Calculations on an O atom (bonded to 2 Ga and 1 Zn; to 1 In, 2 Ga and 1 Zn without the defect; 2.57 Å from the defect) at interstitial H (charge -1; as a hydroxyl; nearest metals Zn at 2.4 Å, Ga at 2.4 Å, Ga at 2.5 Å, Ga at 2.7 Å and In at 2.9 Å) in amorphous In-Ga-Zn oxide (In:Ga:Zn = 3:2:1) with r²SCAN (remark: not checked against measurements; a learned potential made the glass; metals trap two of the electrons, and in HSE06 such forms are almost never as stable as charge +1; includes a lasting rearrangement of the glass; without the cell's charged background, about 0.2 eV higher per unit of positive charge; with the core hole its sign may differ) yield an initial-state O 1s core-level binding energy shift relative to the O average in the defect-free film of -0.24 eV and an initial-state O 1s core-level binding energy shift relative to the same atom in the defect-free structure of -0.31 eV.
Calculations on an O atom (bonded to 1 Ga and 2 Zn; to 2 Ga and 1 Zn without the defect; 3.69 Å from the defect) at interstitial H (charge -1; as a hydroxyl; nearest metals Ga at 2.4 Å, Zn at 2.5 Å, Zn at 2.5 Å, Ga at 2.8 Å and Ga at 3.0 Å) in amorphous Ga-Zn mixed oxide with a molar Ga-to-Zn ratio of 1:1 with r²SCAN (remark: not checked against measurements; a learned potential made the glass; metals trap two of the electrons; without the cell's charged background, about 0.2 eV higher per unit of positive charge; with the core hole its sign may differ) yield an initial-state O 1s core-level binding energy shift relative to the O average in the defect-free film of -0.58 eV and an initial-state O 1s core-level binding energy shift relative to the same atom in the defect-free structure of -0.26 eV.
Calculations on an O atom (neighbours Zn at 1.99 Å (which has 4 O), Zn at 2.03 Å (4 O), In at 2.11 Å (5 O), In at 2.12 Å (5 O); 2.42 Å from the defect) at interstitial H (charge -1; as H on metal; nearest metals Zn at 1.8 Å, In at 2.0 Å, Zn at 2.6 Å, Ga at 2.8 Å and Ga at 2.9 Å) in amorphous indium gallium zinc oxide with an atomic ratio of In:Ga:Zn = 1:3:2 with r²SCAN (remark: not checked against measurements; a learned potential made the glass; usually not the lowest form at this charge; without the cell's charged background, about 0.2 eV higher per unit of positive charge; with the core hole its sign may differ) yield an initial-state O 1s core-level binding energy shift relative to the O average in the defect-free film of -0.54 eV and an initial-state O 1s core-level binding energy shift relative to the same atom in the defect-free structure of -0.71 eV.
Calculations on an O atom (bonded to 2 Ga and 2 Zn; 3.52 Å from the defect) at an O vacancy (charge +2; the missing O was bonded to 1 Ga and 2 Zn; nearest metals Zn at 2.3 Å, Zn at 2.6 Å, Ga at 2.9 Å, Zn at 3.1 Å and Zn at 3.1 Å) in amorphous Ga-Zn mixed oxide with a molar Ga-to-Zn ratio of 1:2 with r²SCAN (remark: not checked against measurements; a learned potential made the glass; without the cell's charged background, about 0.2 eV higher per unit of positive charge; with the core hole its sign may differ) yield an initial-state O 1s core-level binding energy shift relative to the O average in the defect-free film of 0.93 eV and an initial-state O 1s core-level binding energy shift relative to the same atom in the defect-free structure of 0.11 eV.
With r²SCAN, we obtain for an O atom (bonded to 4 Zn; 3.15 Å from the defect) at an O vacancy holding one H (charge -1; as H on metal; the missing O was bonded to 1 Ga and 3 Zn; nearest metals Ga at 1.7 Å, Zn at 1.8 Å, Zn at 2.3 Å, Zn at 2.6 Å and Zn at 3.1 Å) in amorphous Ga-Zn mixed oxide with a molar Ga-to-Zn ratio of 1:5 (remark: not checked against measurements; a learned potential made the glass; it may ionize in a larger cell; metals trap two of the electrons, and in HSE06 such forms are almost never as stable as charge +1; without the cell's charged background, about 0.2 eV higher per unit of positive charge; with the core hole its sign may differ) an initial-state O 1s core-level binding energy shift relative to the O average in the defect-free film of -0.05 eV and an initial-state O 1s core-level binding energy shift relative to the same atom in the defect-free structure of -0.05 eV.
Calculations on an O atom (bonded to 3 Ga; 2.46 Å from the defect) at interstitial H (charge -1; as a hydroxyl; nearest metals Ga at 2.4 Å, Ga at 2.6 Å, Ga at 2.7 Å, Ga at 2.7 Å and Ga at 2.8 Å) in amorphous In-Ga oxide (In:Ga = 1:5) with r²SCAN (remark: not checked against measurements; a learned potential made the glass; metals trap two of the electrons, and in HSE06 such forms are almost never as stable as charge +1; without the cell's charged background, about 0.2 eV higher per unit of positive charge; with the core hole its sign may differ) yield an initial-state O 1s core-level binding energy shift relative to the O average in the defect-free film of 0.44 eV and an initial-state O 1s core-level binding energy shift relative to the same atom in the defect-free structure of -0.08 eV.
With r²SCAN, we obtain for an O atom (bonded to 1 In and 2 Zn; 3.79 Å from the defect) at interstitial H (charge -1; as a hydroxyl; nearest metals Zn at 2.5 Å, Zn at 2.6 Å, In at 2.7 Å, In at 2.8 Å and In at 2.9 Å) in amorphous In-Zn mixed oxide with a molar In-to-Zn ratio of 2:1 (remark: not checked against measurements; a learned potential made the glass; metals trap two of the electrons, and in HSE06 such forms are almost never as stable as charge +1; includes a lasting rearrangement of the glass; without the cell's charged background, about 0.2 eV higher per unit of positive charge; with the core hole its sign may differ) an initial-state O 1s core-level binding energy shift relative to the O average in the defect-free film of -0.31 eV and an initial-state O 1s core-level binding energy shift relative to the same atom in the defect-free structure of 0.05 eV.
With r²SCAN, we obtain for an O atom (bonded to 1 In and 2 Ga; 3.43 Å from the defect) at an O vacancy with one H 4.3 Å away (charge -1; as H on metal; the missing O was bonded to 1 In and 2 Ga; the metals nearest to the vacant site are Ga at 1.6 Å, Ga at 1.7 Å, In at 1.8 Å, Ga at 2.7 Å and Ga at 4.2 Å) in amorphous In-Ga mixed oxide with a molar In-to-Ga ratio of 1:1 (remark: not checked against measurements; a learned potential made the glass; metals trap two of the electrons, and in HSE06 such forms are almost never as stable as charge +1; without the cell's charged background, about 0.2 eV higher per unit of positive charge; with the core hole its sign may differ) an initial-state O 1s core-level binding energy shift relative to the O average in the defect-free film of 0.04 eV and an initial-state O 1s core-level binding energy shift relative to the same atom in the defect-free structure of -0.26 eV.